Calculated properties

[r2SCAN] Al(SCN)Cl₂ (space group #6): electronic part of the relative permittivity (εel) = 3.11
[r2SCAN] Li₄PdPt₃H₄ (space group #123): electron-phonon resistivity at 300 K = 3.3 μΩ-cm
[PBEsol] Zr₃CdC (space group #221): net magnetic moment μ = 0.00 Bohr magnetons per atom
[r2SCAN+rVV10] K₄ZnP₂ (space group #166): theoretical Kane energy EP of the lowest direct interband transition = 0.00 eV, theoretical optical absorption edge minus bandgap = 0.80 eV